## N1 Ti2 (P4_2/mnm), dissolved Li, rich limits from the elemental reference phases or the onset of spontaneous vacancy formation, neglecting secondary compound phases
r2SCAN meta-GGA results
remark: not checked against measurements; this route is in doubt
equilibrium activation energy of diffusion as an interstitial, from its most stable site (Ti-rich): 1.60 eV
equilibrium activation energy of diffusion as an interstitial, from its most stable site (N-rich): 3.80 eV

## lone Mn ad-atom directly on GaN(10-10), with no layer in between
transition-state theory on r2SCAN+rVV10 results
remark: this method missed its lab check on barriers; the prefactor is assumed, and may be tenfold off
rate per path of hopping in the second easiest direction (25 °C): 5.5e-13 s⁻¹
rate per path of hopping in the second easiest direction (100 °C): 7.5e-08 s⁻¹
rate per path of hopping in the second easiest direction (250 °C): 0.058 s⁻¹
rate per path of hopping in the second easiest direction (400 °C): 110 s⁻¹

## gaseous GaCl(OEt)⁺, singlet, cation of: chloro(ethoxo)gallium
ωB97X-D3(BJ) results
zero-point energy: 1.957 eV

## a-SiN:H ([H] = 20 at.%, cell composition Si44N62H26), reaction Si-H + NH3 → Si-NH2 + H2 of one molecule with one Si-H bond, at one 1.49 Å Si–H bond selected for a low product energy, attacked Si coordinated by 1 H and 3 N, leaving H by 1 Si
transition-state theory on r2SCAN+rVV10 results
remark: not checked against measurements; the glass is a bond-switching model; may be several orders of magnitude too high; no tunnelling or back reaction
log10 of the rate constant in s⁻¹ (once the molecule is beside the bond, 25 °C): -32.3
log10 of the rate per bond in s⁻¹ (in equilibrium with the gas at 1 bar, 25 °C): -32.3

## B20 CoSi (P2_13), Ga_Co
GGA-PBEsol results
remark: not checked against measurements
relaxation volume: 7.3 Å³
slope of the formation energy with tensile biaxial strain in the (001) plane: -133 meV/%
slope of the formation energy with tensile strain under uniaxial stress along [100]: -48 meV/%

## GaN (P63mc) with Ge on 2.78% of the Ga sites (1.2×10²¹ cm⁻³), periodic array of neutral dopants, at the undoped r2SCAN lattice, no spin-orbit coupling
HSE06 on r2SCAN geometries results
remark: not checked against measurements
Fermi level above the conduction band edge: 1.359 eV

## InGaZnO4 in a low-density amorphous state at 5.24 g/cm³, nearest metal to an H on metal at an O vacancy holding one H (charge +1)
HSE06 ΔSCF on r2SCAN geometries results
remark: not checked against measurements; a learned potential made the glass; some sites include a lasting rearrangement of the glass
scatter (1σ) of the core-level In 3d binding-energy shift (over 4 sites where that is In): 0.21 eV

## gas-phase dissociation InBr3(NHMe2) → InBr2(NHMe2) + Br
B2GP-PLYP-D3(BJ)//ωB97X-D3(BJ) results
remark: not checked against measurements
bond dissociation energy at 0 K: 3.54 eV

## interstitial H near the interface of amorphous Hf0.5Zr0.5O2 on amorphous SiO2, 0.1 Å into the amorphous Hf0.5Zr0.5O2 from interface 1, bonded to 1 O at charge +1, bonded to 1 Hf at charge -1
HSE06 hybrid DFT results
remark: one site in one model; a metastable level; includes a wider rearrangement of the stack; not converged with the cell's size; this method missed its lab check; includes rebonding
vertical level above valence band of amorphous Hf0.5Zr0.5O2 (charge -1 to 0): 0.03 eV
relaxation energy after the vertical transition (charge -1 to 0): 1.75 eV
mass-weighted displacement ΔQ between the charge states (0/-1): 23.6 amu^½ Å

## initially bare Ge(100), with buckled dimers (p(2×2)), after adsorbing 12.5 Br per nm², 1.28 nm² cell
r2SCAN+rVV10 results
remark: a rebuilt layer, which a real surface needn't reach; from a provisional projection
mean Br-Ge ICOHP (added Br bonded to 1 Ge): -5.52 eV
mean Br-Ge bond order ICOBI (added Br bonded to 1 Ge): 0.88

## F_O in amorphous In-Ga-Zn-O (In:Ga:Zn = 1:3:6), O site, original bond lengths 1.82 Å (Ga), 1.87 Å (Zn), 1.94 Å (Zn)
HISS results
remark: a learned potential made the glass; not checked against measurements; one site in one model
transition level below conduction band (+1/-1): -0.39 eV

## hydrogenated amorphous silicon carbide (SiC:H) with 42% H (modelled as Si40C44H60), reaction Si-H + HCl → Si-Cl + H2 of one molecule with one Si-H bond, at one 1.48 Å bond picked as typical, with the attacked Si bonded to H at 1.48, C at 1.85, C at 1.87 and C at 1.89 Å, and the leaving H to 1 Si, before the molecule comes
r2SCAN+rVV10 results
remark: the glass is a bond-switching model
Bader charge of the attacked Si: 2.75 e
Bader charge of the leaving H: -0.66 e

## CH2OH* dissociation to CH2* + OH* on RuAl(100)-Al
RPBE//rev-vdW-DF2 results
activation barrier from the adsorbed reactant: 0.56 eV

## doubly H-occupied O vacancy in amorphous indium gallium oxide (In/Ga = 1/2), average over sites
HISS + transition-state theory with r2SCAN prefactors results
remark: a learned potential made the glass; not checked against measurements; a larger cell would probably lower r2SCAN's barrier at some sites
log10 of the lowest-barrier hop's rate per second (charge 0, from two H on metals to one H on metal and a hydroxyl, at 100 °C): -6.5
log10 of the lowest-barrier hop's rate per second (charge 0, from two H on metals to one H on metal and a hydroxyl, at 250 °C): -0.9
log10 of the lowest-barrier hop's rate per second (charge 0, from two H on metals to one H on metal and a hydroxyl, at 400 °C): 2.3

## third transition state in the aqueous cleavage of the Si-N bond of SiF3-NHSiH3 (a cluster model of silicon nitride) by F⁻, 3 further explicit waters, etchant at 1 mol/L, associative path; at this point: 2 H transfers
B3LYP-D4/C-PCM results
Si-N distance (bond to the leaving group): 1.890 Å
magnitude of the imaginary frequency: 1088 cm-1

## Ti segregant at the O-terminated Mo(110)/SiO2(0001) coincidence interface (SiO2 as α-quartz), one solute atom per 1.19 nm², with SiO2 strained -0.9% and -4.3% to fit a 17:6 surface-cell match at 4.7° rotation
GGA-PBEsol results
remark: not checked against measurements; an idealized interface, with no sites tried inside the SiO2; the partner has distorted
segregation energy from a substitutional site in bulk Mo (negative if bound) (most stable site): -0.88 eV

## 4H-SiC, F_C, 4H stacking, hexagonal C position, Q = +1, F relaxed off-centre, free-carrier scattering not included, N_def = 1·10²⁰ cm⁻³, orientation-averaged
r2SCAN + T-matrix and Boltzmann transport results
remark: this method missed its lab check on dopants that give free carriers; the defect's scattering is probably a little low
lattice thermal conductivity at 300 K (free paths limited by boundaries to 20 nm): 24.2 W/(m K)
lattice thermal conductivity at 300 K (free paths limited by boundaries to 100 nm): 48.1 W/(m K)
lattice thermal conductivity at 300 K (free paths limited by boundaries to 1000 nm): 77.7 W/(m K)

## aqueous scission of the silicon–oxygen bond in Si(OSiH3)3-OH (a molecular model for SiO2) by H3PO4 in the presence of H3O⁺, 3 additional explicit water molecules, 1 M preassociated etchant, associative pathway
r2SCAN-D4/SMD//B3LYP-D4 results
remark: this method missed its lab check
Gibbs energy barrier at 25 °C (largest rise from the reactants or any minimum reached first): 57.9 kJ/mol
log10 of the Eyring rate per bond in s⁻¹ (25 °C, 1 mol/L of preassociated etchant): 2.7

## CH3CH2CH2CH2 adsorbed on Si-terminated C54-TiSi2(111)
rev-vdW-DF2 results
net Bader charge on the adsorbate: -0.65 e
work function change on adsorption (one adsorbate per 1.36 nm²): -0.33 eV
highest harmonic wavenumber of the adsorbate: 3010 cm-1

## MoH(CO)3* → MoH(CO)2* + CO* on Mo(110)
optB88-vdW//rev-vdW-DF2 results
remark: the same calculation in rev-vdW-DF2 missed its lab check
activation barrier from the adsorbed reactant: 0.18 eV

## La substituting for Al at the 180° domain wall on (10-10) in wurtzite AlN, inversion boundary IDB* with zigzag structure, defect with q = 0, periodic wall area 93 Å² per defect
HSE06 on r2SCAN+rVV10 geometries results
remark: not checked against measurements
size of its energy difference between the two domains: 0.000 eV

## freestanding polar orthorhombic (Pmn2_1) HfO2 (101) slab with 6 cation layers, indexed on a 3.4 × 5.1 × 3.8 Å cell, with 1 × (OH⁻ added on the positive face and H⁺ added on the negative face) per 26 Å² cell, faces named by its polarization as cut
HSE06 on r2SCAN+rVV10 geometries results
remark: not checked against measurements; the film left that phase as it relaxed, and what it became depends on the search
excess energy per surface area (mean of both faces, relative to the crystal and free H2O at 0 K): 1.260 J/m²
energy relative to the bulk monoclinic (P21/c) phase and free H2O at 0 K: 478.1 meV per cation

## H2O on the fluorinated α-Al2O3 (1-102) face with 8.2 on-top F and 8.2 bridging F per square nanometre, molecular adsorption, coverage 0.82 nm⁻²
r2SCAN+rVV10 results
remark: the surface is metastable, as it has a lower form; a bond of the surface opens
net Bader charge on the adsorbate: 0.02 e
vacuum level shift on adsorption: -1.69 eV

## gaseous Y(OMe), name: methoxoyttrium
ωB97X-D3(BJ) results
Hirshfeld charge on the Y atom: 0.27 e
Hirshfeld charge on the methoxo ligand: -0.27 e

## amorphous oxide of In and Zn in the atomic ratio 2:1, In atom (neighbours O at 2.02, 2.07, 2.10, 2.29 and 2.37 Å; nearest metal Zn at 2.78 Å; 2.72 Å from the defect) at an O vacancy holding one H (charge 0; as H on metal; the missing O was bonded to 3 In; nearest metals In at 2.0 Å, In at 2.0 Å, In at 2.7 Å, In at 3.4 Å and In at 3.5 Å)
HSE06 on r2SCAN geometries results
remark: a learned potential made the glass; it may ionize in a larger cell; this form is never the stable one in HSE06
net s spin on the atom (in its PAW sphere): -0.001 electrons
net p spin on the atom (in its PAW sphere): 0.002 electrons
net d spin on the atom (in its PAW sphere): 0.004 electrons

## dangling bond of Ge3≡Ge• type near the Ge(001)/HfO2 interface, 0.7 Å into the Ge from interface 2, the lower (001) face of Ge against HfO2, total charge +1, reaction: Ge-H + H on an anion → bare Ge + H2
HSE06 hybrid DFT results
remark: one path at one site in one model; the H2 is bound to the site; a doubtful saddle; no saddle lies above both ends; not checked against measurements
forward barrier: 2.43 eV

## gas-phase oxidative addition WCp2 + H2O → WHCp2(OH)
ωB97M-V//ωB97X-D3(BJ) results
Eckart tunneling factor at the highest transition state (100 °C, singlet path): 3.4
Eckart tunneling factor at the highest transition state (200 °C, singlet path): 2.1
Eckart tunneling factor at the highest transition state (300 °C, singlet path): 1.6
Eckart tunneling factor at the highest transition state (400 °C, singlet path): 1.4

## NH2/NH-terminated β-Si3N4(0001) (6.0 NH2 nm⁻², 6.0 NH nm⁻²), band of the bend of NH bonded to two Si (mixed with the antisymmetric Si-N stretch of NH bonded to two Si; the higher in wavenumber of 2 such; one mode per cell) at the reacting site after the step N-H* + MoF6 → N-MoF5* + HF, 1.5 nm² surface cell
rev-vdW-DF2 results
remark: such values missed their lab check in r2SCAN+rVV10; the product may have lower forms
harmonic wavenumber: 1158 cm-1

## hydroxylated (-111) surface of monoclinic ZrO2, with 4.5 bridging OH groups per nm², MoO2Cl2 adsorbed on a full inhibitor layer of acetic acid (bound by AcOH + OH* → C2H3O2* + H2O; 4.5 per nm²), less one molecule per cell,, surface cell area 1.33 nm², p = 10 Pa
transition-state theory on r2SCAN+rVV10 results
remark: not checked against measurements; with estimated vibrations
log10 of the equilibrium fractional coverage by the intact molecule, ignoring reactions (400 °C): 0.0

## the intermediate in the aqueous cleavage of the Si-H bond of Si(OSiH3)3-H (a cluster model of silicon's native oxide) by F⁻ with NH4⁺, 3 further explicit waters, etchant at 1 mol/L, its parts already together, associative path; at this point: adduct
ωB97M-V/SMD//B3LYP-D4 results
Si-H Wiberg bond order (bond to the leaving group): 0.82
intrinsic atomic orbital charge on the central Si: 1.65 e
intrinsic atomic orbital charge on the leaving H: -0.24 e
Si-F Wiberg bond order (new bond): 0.41

## 8-formula-unit anatase TiO2 supercell with 4 Sn substituted for Ti, one SQS supercell relaxed to zero stress, P2221 symmetry, parent anatase axes, a ≤ b
GGA-PBEsol results
remark: not checked against measurements
lattice constant a: 3.868 Å
lattice constant b: 3.868 Å
lattice constant c: 10.094 Å
volume per formula unit: 37.76 Å³

## wurtzite Al0.67Sc0.33N with Ga on 8.33% of the cation sites, (0001) film at +2% biaxial strain, one quasi-random Al28Sc16Ga4N48 cell, single domain
r2SCAN meta-GGA results
remark: the same calculation in r2SCAN+rVV10 missed its lab check
piezoelectric constant d33,f of a clamped film (along its normal): 18.25 pm/V